HISS predicts that arsenic vacancy (V_As) in the vicinity of the Al2O3/In0.5Ga0.5As(110) interface (7.1 Å deep in In0.5Ga0.5As, measured from interface 1 (upper (110) face of In0.5Ga0.5As against Al2O3), 2 Ga + 2 In neighbours) (remark: one site in one model; a metastable level in HSE06; the same calculation in HSE06 missed its lab check) has a defect transition level (0/-1) above EV of In0.5Ga0.5As of 0.70 eV.
r²SCAN on HSE06 geometries predicts that a pair made of a Zn-for-Al substitution and a Ga-for-Al substitution (ZnAl–GaAl) in wurtzite AlN (charge +1, spin 1, about Cs symmetry, nucleus: Al with 4 N at 1.87 to 1.91 Å, 1.91 Å from the atom with the most spin) (remark: the isotropic part lacks core polarization) has a ²⁷Al isotropic hyperfine coupling constant of -9.54 MHz and an axial part b of the aluminum-27 hyperfine interaction (A∥ = A_iso + 2b) of 0.51 MHz.
HSE predicts that a Sb-for-La substitution (SbLa) in hexagonal La2O3 in P-3m1, no. 164 (charge +1, spin 1/2, about C3v symmetry, nucleus: O with 1 Sb at 1.99 Å and 3 La at 2.44 to 2.45 Å, 1.99 Å from the atom with the most spin) (remark: this charge is never the stable one) has a ¹⁷O hyperfine coupling (Axx + Ayy + Azz)/3 of 5.18 MHz, an anisotropic ¹⁷O hyperfine coupling constant b (A∥ = a + 2b) of 0.24 MHz, a CQ(¹⁷O) of -4.16 MHz, an asymmetry parameter η of 0.00, a net unpaired spin inside the atomic Voronoi polyhedron of -0.007 electrons and an atomic s spin population ρs (PAW sphere) of -0.001 electrons.
GGA-PBEsol gives antipolar orthorhombic (Pbca) ZrO2 with Er on 6.25% of the cation sites and compensating vacancies on 1.56% of the O sites (clamped to the polar phase's (111) plane at -2% biaxial strain, in its own lowest orientation, one quasi-random Zr30Er2O63 cell) (remark: not checked against measurements) a shortest pseudocubic lattice parameter of 5.003 angstrom, an intermediate pseudo-cubic cell parameter of 5.066 angstrom and a pseudocubic long-axis length of 5.219 angstrom.
r²SCAN predicts that an O atom (bonded to 2 Ga and 1 Zn at 1.84 to 1.97 Å) in amorphous Ga-Zn oxide (Ga:Zn = 5:1) (defect-free, quenched sample 5) (remark: such values missed their lab check; a learned potential made the glass) has a C_Q (e²qQ/h) of ¹⁷O of 5.55 MHz and an electric field gradient asymmetry parameter of 0.61.
LAK on r²SCAN geometries gives an O atom (bonded to 1 In and 2 Ga; 3.63 Å from the defect) at interstitial H (charge +1; as a hydroxyl; nearest metals Ga at 2.4 Å, Ga at 2.5 Å, In at 3.0 Å, Ga at 3.2 Å and Ga at 3.3 Å) in a-In-Ga-O (cation ratio In:Ga = 1:2) (remark: such values missed their lab check; a learned potential made the glass; includes a lasting rearrangement of the glass) a C_Q (e²qQ/h) of ¹⁷O of 3.61 MHz.
r²SCAN+rVV10 predicts that the reaction O(g) → O(surface) on diamond(100)-(2×1), with one H on each dimer atom, after adsorbing 1.0 O per nm² (1.01 nm² cell) (remark: this method missed its lab check on metals; a rebuilt layer, which a real surface needn't reach) has an average reaction energy from zero to this coverage of -4.59 eV.
PW6B95-D3(BJ)//ωB97X-D3(BJ) gives the gas-phase abstraction Cu(P(CH3)3)(acac) + CH3 → Cu(P(CH2)(CH3)2)(acac) + CH4 (acac: acetylacetonate) (remark: the same calculation in ωB97M-V missed its lab check on transition metals' reaction enthalpies) a ΔH_rxn at 298 K of -36.0 kJ mol⁻¹.
HISS gives B at an interstitial site (B_i) in quartz (SiO2) in P3221, no. 154 (net magnetization 0 μB (q = +3), 1 μB (q = +2)) (remark: one charge is never the lowest (negative U); an unsure charge correction; one vibration describes it poorly; from an extrapolated curve; such values missed their lab check) a Huang–Rhys factor for lattice relaxation after the charge-state change +3 → +2, evaluated in charge state +2 of 74.
r²SCAN predicts that an O atom (bonded to 1 In, 1 Ga and 2 Zn; 3.59 Å from the defect) at an O vacancy holding one H (charge -1; as H on metal; the missing O was bonded to 2 Ga and 2 Zn; nearest metals Ga at 1.6 Å, Zn at 1.7 Å, Zn at 2.0 Å, Ga at 2.5 Å and Zn at 3.4 Å) in amorphous InGaZnO4 quenched at 3 K/ps (remark: such values missed their lab check; a learned potential made the glass; it may ionize in a larger cell; metals trap two of the electrons, and in HSE06 such forms are almost never as stable as charge +1; the sign means little, as η is near 1) has a C_Q (e²qQ/h) of ¹⁷O of -1.80 MHz and an electric field gradient asymmetry parameter of 0.96.
GGA-PBEsol gives Fe in Im-3m, no. 229 (fully relaxed (112)[11-1] shear deformation) (remark: past the first instability in PBEsol) a volumetric strain at a shear strain of 24.5% of 3.1 %, a volumetric strain at a shear strain of 28% of 3.7 %, a volumetric strain at a shear strain of 31.5% of 4.3 %, a volumetric strain at a shear strain of 35% of 4.8 % and a volumetric strain at a shear strain of 38.5% of 4.9 %.
r²SCAN+rVV10 on rev-vdW-DF2 geometries gives an ordered monolayer of the carboxylic acid C8H8O2 (R-COOH → RCOO* + H*, R = benzyl, H* on a surface anion) on bare (0001) surface of α-Al2O3 (remark: not checked against measurements; a small difference, which magnifies errors; at one density or more, includes a rearrangement of the surface) a ΔE_rxn per additional molecule for a coverage change from 3.41 to 5.11 nm⁻² (exothermic if negative) of -2.6 eV.
r²SCAN+rVV10//rev-vdW-DF2 predicts that the reaction SiH3N(C(CH3)(NCH3))(CH3)* → Me-amd* + SiH3* on Ni/Si-terminated NiSi(010) (axes b < a < c) (Me-amd: N,N'-dimethylacetamidinate) (remark: not checked against measurements; a pose with a barely broken bond is lower) has a ΔE_rxn (species adsorbed separately) of -0.96 eV.
HSE06 + transition-state theory with r²SCAN prefactors gives H at an interstitial site in amorphous In-Hf oxide (In:Hf = 5:1 at. ratio) (independent structural model 4 with 155 atoms) (remark: a learned potential made the glass; the activation energy is too high, to judge by measurements on In-Ga-Zn oxides) an activation energy of the defect diffusion coefficient, charge +1, 100–400 °C of 1.28 eV and a log D0 (base 10, D0 in cm²/s) from the Arrhenius relation D = D0 exp(-Ea/kT), q = +1, 100 to 400 °C of -1.1.
HSE06 on r²SCAN geometries predicts that a Zn atom (bonded to 4 O; 2.40 Å from the defect) at interstitial H (charge +1; as a hydroxyl; nearest metals Zn at 2.2 Å, Zn at 2.3 Å, Zn at 2.4 Å, Zn at 2.5 Å and Zn at 2.6 Å) in a-In-Zn-O (cation ratio In:Zn = 1:5) (remark: such values missed their lab check; a learned potential made the glass) has a C_Q (e²qQ/h) of ⁶⁷Zn of -20.1 MHz.
r²SCAN gives Ga migration by the vacancy mechanism in ScAl in Pm-3m (on Al's site, paired with a vacancy of Al) a net Bader charge of the Ga atom in the transition state of -1.61 e, a local magnetic moment on Ga in the transition state of 0 μB, a transition-state relaxation volume of 7.2 Å³, a d_min(Ga-Sc) at the TS of 2.87 angstrom and a d_min(Ga-Al) at the TS of 3.27 angstrom.